DFT results

r2SCAN predicts that potassium beta-gallate (KGa11O17) has a theoretical density of 5.16 g/cm3, an energy above the convex hull of competing phases of -7 meV atom⁻¹ and a crystal binding energy relative to isolated atoms of 4.86 eV/atom.
r2SCAN gives Mn15FeV4N20 (P4/m) a highest magnetic moment on any atom of 3.52 μB, a saturation magnetic polarisation J_s of 0.25 T, an abs(P(E_F)) of 13 % and an energy change from FM to the most stable non-FM ordering of -102 meV per magnetic atom.
r2SCAN gives KZnH3 (C2/c) an ε_∞ (r2SCAN) of 2.70.
r2SCAN gives NaSc3Hf2N6 (P-3m1) a mean atomic volume of 12.0 Å3/atom.
r2SCAN predicts that LuPd7 (Fm-3m) has a magnetic moment per atom of 0.00 μB/atom.
r2SCAN predicts that Ag2Pd2O7 (Fd-3m) has a theoretical density of 7.22 g/cm3, an energy above the convex hull of competing phases of 91 meV atom⁻¹, a crystal binding energy relative to isolated atoms of 3.32 eV/atom and an electronic DOS g(E_F) of 0.33 per eV per atom.
r2SCAN predicts that La3GdW6O24 (C2) (remark: the magnetic order is undecided) has a highest magnetic moment on any atom of 6.90 μB, a saturation magnetic polarisation J_s of 0.16 T and an energy change from FM to the most stable non-FM ordering of 0.0 meV per magnetic atom.
r²SCAN+rVV10 gives Cs3Ni3In5 (R-3m) a mean atomic volume of 39.0 Å3/atom.
a calculation of effective masses (r²SCAN on HSE06's structure, without spin-orbit coupling) predicts that BaLaScO4 (Pnma) has an electron DOS mass of 0.83 m_0, a valence-band DOS effective mass of 4.67 m_0, an average effective mass of holes of 2.55 m_0, a closest approach in energy of the next band to the lowest conduction band in the vicinity of the CBM of 0.19 eV, a minimum directional electron effective mass of 0.61 m_0 and an effective electron mass m_n* in the direction of largest mass of 1.29 m_0.
LDA predicts that PaRhIr2Au2 (C2/m) has a formation enthalpy of -0.49 eV/atom.
HSE06 gives NbGaSi (Fdd2) a formation enthalpy of -0.45 eV/atom.
r²SCAN+rVV10 gives CuGaGeSiP4 (I-4) a bulk modulus B_0 of 99 GPa.
r²SCAN+U predicts that Al2VO4 (P-4m2) has a highest magnetic moment on any atom of 2.09 μB, a saturation magnetic polarisation J_s of 0.00 T and an energy change from FM to the most stable non-FM ordering of -329 meV per magnetic atom.
r2SCAN gives the (11-20) facet of K4H(OH)3 (R3m) a γ_surf of 0.16 J/m².
r²SCAN+rVV10 predicts that Mg6ZnAlSbTe7 (Pm) has a bulk modulus B_0 of 42 GPa.
r2SCAN predicts that NaSr2O(PO4) (I4/mcm) has a mean atomic volume of 14.1 Å3/atom.
r2SCAN gives BaMg30B42 (P-62m) a theoretical density of 2.46 g/cm3, an energy above the convex hull of competing phases of 37 meV atom⁻¹, a crystal binding energy relative to isolated atoms of 4.44 eV/atom and an electronic DOS g(E_F) of 0.27 per eV per atom.
r²SCAN+rVV10 gives the (1 0 0) facet of CuPSe2 (C2/c) an E_vac − E_VBM of 5.12 eV.
r2SCAN predicts that Hf6Hg4C5 (C2/m) has a formation enthalpy of -0.77 eV/atom.
r²SCAN+U predicts that Al4Mo2O9 (P-3c1) has a theoretical minimum direct band gap of 4.10 eV and a theoretical band gap including spin-orbit coupling of 4.03 eV.
HSE06 predicts that HgMo2Te4 (P-3m1) has a theoretical energy gap of 1.26 eV.
r²SCAN+rVV10 gives spinel MgSc2Se4 (Fd-3m) a formation enthalpy of -1.83 eV/atom.
r2SCAN gives Ca8Cd7As6Se6 (Cm) a theoretical minimum direct band gap of 0.98 eV.
a learned potential, on slabs that it relaxed and DFT didn't gives Sc6B8NF (P3m1) an average surface energy of the equilibrium crystal shape from slabs relaxed with a machine-learned potential rather than DFT of 0.76 J/m², an area fraction of the dominant facet family in the Wulff shape (MLIP-relaxed slabs, no DFT relaxation) of 81 %, a flatness of the Wulff construction from slabs optimized with a machine-learned interatomic potential and not with DFT of 7.88, an equilibrium crystal shape (ECS) elongation from MLFF-relaxed slabs without DFT relaxation of 1 and an ECS sphericity from MLFF-relaxed slabs without DFT relaxation of 0.50.